DFT results

Calculations on I-covered Ge(100) at 6.3 I atoms/nm², starting from the clean p(2×2) buckled-dimer surface (lateral cell area of 1.28 nm²) with rev-vdW-DF2//r2SCAN+rVV10 (remark: r2SCAN+rVV10 missed its lab check on level shifts) yield a modification-induced vacuum level shift, measured against the potential deep inside the slab of 0.66 eV.
Calculations on the (Sc(Hf) + Ta(Hf)) complex in monoclinic hafnium oxide in P2_1/c, no. 14 (charge -1, spin 1/2, about C1 symmetry, nucleus: O with 3 Hf at 2.13 to 2.25 Å and 1 Ta at 2.18 Å, 2.18 Å from the atom with the most spin) with HSE06 hybrid DFT (remark: the sign means little, as η is near 1) yield a ¹⁷O quadrupolar coupling constant C_Q of 1.08 MHz and an asymmetry of the EFG tensor of 0.99.
With PBEsol on HSE06 geometries, we obtain for the (Ga(Hf) + Sc(Hf)) complex in HfZrO4 (HZO) in Pc, no. 7 (polar orthorhombic phase, Hf and Zr in alternate (001) planes, charge -1, spin 1/2, about C1 symmetry, nucleus: O with 1 Ga at 2.00 Å, 1 Zr at 2.34 Å and 1 Sc at 2.41 Å, with the most spin) (remark: this charge is never the stable one) a ¹⁷O hyperfine coupling (A_xx + A_yy + A_zz)/3 of -25.7 MHz, an anisotropic part b of the ¹⁷O hyperfine interaction (A∥ = a_iso + 2b) of -90.3 MHz, a ¹⁷O quadrupolar coupling constant C_Q of -8.62 MHz and a spin density integrated over the atom's Voronoi cell of 0.610 electrons.
Calculations on the (C(N) + Mg(Al)) complex in wurtzite aluminum nitride in P6_3mc, no. 186 (charge 0, spin 1, about Cs symmetry, nucleus: Mg with 3 N at 1.99 Å and 1 C at 2.24 Å, part of the defect, 2.24 Å from the atom with the most spin) with HSE06 hybrid DFT (remark: the ground state is unsure) yield a magnesium-25 quadrupole coupling constant eQV_zz/h of 20.3 MHz, an asymmetry of the EFG tensor of 0.03, a spin density integrated over the atom's Voronoi cell of 0.061 electrons, a p contribution to the site's PAW-sphere spin magnetisation of 0.012 electrons and a d-projected spin magnetization within the atom's PAW sphere of 0.007 electrons.
With harmonic transition-state theory on RPBE//rev-vdW-DF2, we obtain for acac* + CH3OH* → Hacac* + CH3O* on Rh(100) (Hacac: acetylacetone (enol), acac: acetylacetonate) (remark: close to its periodic image, so may depend on the cell's size) a log10 of the reverse rate constant in s⁻¹ at 300 °C, per site at unit coverages of 7.7.
With DFT (PBEsol), we obtain for the band of the bend of OH bonded to Si (the higher in wavenumber of 2 such; one mode per cell) at the reacting site before the step In-O-H* + HfCl4 → In-O-HfCl3* + HCl (earlier: InMe3 binds at O-H and loses Me as CH4, then H2O replaces the grafted group's Me with OH, releasing CH4 (twice)) on low-cristobalite SiO2(101) (single-silanol coverage: 4.9 nm⁻²) (lateral cell size 1.6 nm²) (remark: such values missed their lab check in r2SCAN+rVV10) a harmonic vibrational wavenumber ν̃ of 1051 1/cm.
With harmonic transition-state theory on RPBE//rev-vdW-DF2, we obtain for NH_ads → H_ads + N_ads on Ti5Si3(0001), Si/Ti-terminated (remark: the program warned about an electronic state; an adsorbed atom has sunk below the surface) a log10 of the reverse rate constant in s⁻¹ at 300 °C, per site at unit coverages of -16.5.
Calculations on a rearranged, initially bare monoclinic ZrO2(001) surface at an adsorbed HCl coverage of 11.2 nm⁻² (lateral cell area of 1.07 nm²) with RPBE//r2SCAN+rVV10 (remark: a rebuilt layer, which a real surface needn't reach) yield a modification-induced vacuum level shift, measured against the potential deep inside the slab of 1.23 eV.
Calculations on a Mo(C) center in diamond (carbon) (minimum-energy configuration at every charge state) with HSE06 hybrid DFT yield a CTL (0/-1) referenced to the valence band edge, cell volume changed hydrostatically by -1.5% of 4.044 eV, a CTL (0/-1) referenced to the valence band edge, cell volume changed hydrostatically by +1.5% of 4.027 eV, a charge transition level ε(0/-1) relative to the VBM at -2% biaxial strain in the (001) plane, most favorable defect orientation of 3.789 eV, a charge transition level ε(0/-1) relative to the VBM at +2% biaxial strain in the (001) plane, most favorable defect orientation of 3.678 eV, a thermodynamic transition level (0/-1) relative to the valence band maximum, uniaxial stress along [110] giving -1% strain, energetically preferred orientation of 3.960 eV and a thermodynamic transition level (0/-1) relative to the valence band maximum, uniaxial stress along [110] giving +1% strain, energetically preferred orientation of 3.953 eV.
Calculations on a Si dangling bond (backed by two Si and one Ge, a centre of the Pb family) near the interface of SiO2 on Si0.5Ge0.5(001) coherently strained to Si (0.9 Å into the Si0.5Ge0.5 from interface 1, total charge 0, reaction: Si• + HF → Si-F + H) with r2SCAN + transition-state theory with a kT/h prefactor (remark: one path at one site in one model; the released atom ends up bonded, not free; an end point may not be fully relaxed; more than one step, with one saddle converged; not checked against measurements) yield a log₁₀ of the forward reaction rate (s⁻¹) including zero-point energy at 125 °C of -1.3 and a log₁₀ of the forward reaction rate (s⁻¹) including zero-point energy at 400 °C of 4.8.
Calculations on a Si vacancy near the interface of HfO2/SiO2 on Si(001) (1.7 Å into the Si from interface 1, the upper (001) face of Si against SiO2, at a site bonded to 4 Si, Fermi level at the VBM of Si, against Si) with r2SCAN meta-GGA (remark: one site in one model; includes a wider rearrangement of the stack; not converged with the cell's size; not checked against measurements) yield a ΔH_f (q = -2) of 4.71 eV.
With HSE06-D3(BJ)//r2SCAN+rVV10, we obtain for the etch reaction AgCl(s) + THF(g) → AgCl(THF)(g) of bulk solid AgCl in Fm-3m (remark: only r2SCAN+rVV10 has a lab check's verdict) a net reaction energy per atom removed of 1.48 eV.
Calculations on Ga on Al's site next to Zr on Al's site in alpha-Al2O3 in R-3c (in its lowest form at each charge) with r2SCAN meta-GGA (remark: not checked against measurements) yield a min eig(P_ij), elastic dipole tensor, q = +1, E_F − E_VBM = 0 (positive for expansion) of 21.0 eV, an intermediate principal value of the force dipole tensor (elastic dipole, positive for dilation of the crystal) in the +1 charge state, E_F at the valence band top of 21.0 eV and a maximum principal elastic dipole, charge +1, E_F − E_VBM = 0 (positive for expansion) of 22.8 eV.
With r2SCAN meta-GGA, we obtain for a Ga atom (bonded to 4 O; 2.38 Å from the defect) at an O vacancy (charge +2; the missing O was bonded to 3 Ga; nearest metals Ga at 1.8 Å, Ga at 2.3 Å, Ga at 2.4 Å, Ga at 2.5 Å and In at 3.5 Å) in amorphous indium-gallium oxide (1:5 In:Ga) (remark: not checked against measurements; a learned potential made the glass; without the cell's charged background, about 0.2 eV higher per unit of positive charge; with the core hole its sign may differ) an initial-state ΔBE(Ga 1s) vs. the Ga mean in the defect-free film of 0.04 eV and a Ga 1s BE shift (initial state only, same atom, defective minus pristine) of 0.27 eV.
Calculations on the ligand transfer F* + GeCl4 → Cl* + GeFCl3, which hands Cl to a top Ga atom (originally bonded to 5 F) on GaF3(01-12) at its fivefold site (2.01 nm² cell) with ωB97M-V//r2SCAN+rVV10 (remark: not checked against measurements) yield an energy of the most stable bound state found, relative to the separated reactants of -1.40 eV.
With optB88-vdW//rev-vdW-DF2, we obtain for the reaction Ru(tmm)(CO)3* → Ru(CO)3* + tmm* on Ru(10-15) precovered with 11.8 H per nm² (1.69 nm² cell, tmm: trimethylenemethane) (remark: the same calculation in rev-vdW-DF2 missed its lab check on clean surfaces' barriers; the clean surface's value is doubtful) a TS energy shift, covered minus clean surface, gas-referenced of 1.95 eV.
Calculations on the (C(Si) + C(Si)) complex in beta-silicon nitride in P6_3/m, no. 176 (M_tot = 0 μ_B at q = -2, M_tot = 1 μ_B at q = -3, metastable state at q = -2) with HSE06 hybrid DFT (remark: it has rearranged away from the named sites; one charge is never the lowest (negative U); other motions may carry the capture; the carrier changes its orbital on the way; one vibration describes it poorly; such barriers missed their lab check, and real ones can be far lower) yield a hole capture barrier from Marcus theory (initial charge state -3) of 0.30 eV.
Calculations on Mg on Sc's site next to Mg on Sc's site in cubic Sc2O3 in Ia-3 (charge 0, on the Sc site with 6 O at 2.08 to 2.16 Å and the Sc site with 6 O at 2.12 Å, atom: Mg with 6 O at 2.04 to 2.10 Å, part of the defect) with PBEsol ΔSCF on r2SCAN geometries (remark: such values missed their lab check, which had only other elements; the frozen core may make Mg's shifts 10 to 20% too large) yield a Mg 2p core-level binding energy shift relative to substitutional Mg on the Sc site in charge state -1 of 0.18 eV.
Calculations on an ordered monolayer of the amine C8H19N (R-NH2 → RNH2*, R = octyl) on bare RuO2(110) (5.1 molecules per nm², 2 per cell) with r2SCAN+rVV10 on rev-vdW-DF2 geometries (remark: not checked against measurements; r2SCAN+rVV10's magnetism here may be an artefact; without spin, though the layer may be magnetic) yield an energy of reaction per attached molecule starting from the unfunctionalised substrate and the gas (negative if downhill) of -2.10 eV.
With HISS, we obtain for the (C(O) + Va(O)) complex in monoclinic gallium oxide (O sites: CN = 3 to Ga, d_avg = 1.91 Å, and CN = 4 to Ga, d_avg = 2.01 Å, M = 1 μB (q = +1), 0 μB (q = 0), metastable at q = +1) (remark: one charge is never the lowest (negative U); such barriers missed their lab check, and real ones can be far lower) a classical electron trapping barrier from configuration-coordinate potential energy curves, defect charge +1 before capture of 0.12 eV and a non-radiative electron-capture barrier by Marcus theory, starting from charge state +1 of 0.14 eV.
With r2SCAN molecular dynamics, we obtain for one impact of a neutral 50 eV Ar atom on bare TiN(100) (incident at 55° from the normal, on a line that passes 1.00 Å from N at the top and 0.68 Å from Ti 0.2 Å below the top, slab at 0 K, depths below the host's highest atom, negative above it) (remark: one trajectory, not a mean) an instantaneous penetration depth of the projectile at 0.8 fs of -4.03 Å, an instantaneous penetration depth of the projectile at 5 fs of -3.66 Å, an instantaneous penetration depth of the projectile at 9.2 fs of -3.29 Å, an instantaneous penetration depth of the projectile at 13.4 fs of -2.91 Å, an instantaneous penetration depth of the projectile at 17.6 fs of -2.54 Å and an instantaneous penetration depth of the projectile at 21.8 fs of -2.17 Å.
With HSE06 hybrid DFT, we obtain for Sn on Zn's site with added H near the interface of amorphous Al2O3 on ZnO(11-20) (2.3 Å into the ZnO from interface 1) (remark: one site in one model) a net spin magnetic moment in charge state +3 of 0.00 μ_B.
Calculations on a single Mo adatom at a B step (with a triangular microfacet) of Co(0001) with r2SCAN+rVV10 yield a step-foot site energy referenced to the terrace of -0.807 eV.
Calculations on Zn on Ga's site at the Ga core of the Lomer edge dislocation in GaAs in F-43m (Burgers vector 1/2⟨110⟩, line along ⟨110⟩, glide plane (001), core structure: 5/7 ring, one defect per 16.0 Å of line) with r2SCAN meta-GGA (remark: the crystal between the cell's cores is strongly sheared) yield a d_NN(Zn), bulk, q = -1 of 2.43 Å and a Lowdin charge of Zn, bulk defect in charge state -1 of 1.26 e.